Simulation summary

ordered Al$_{3.5}$In$_{0.5}$BN$_2$As$_3$ [Pm]; DFT (PBEsol) (remark: doubtful: the cell and its end members may not have kept one structure); energy of mixing from In4BN2As3 and Al4BN2As3 in the R3m structure -24.55 meV/atom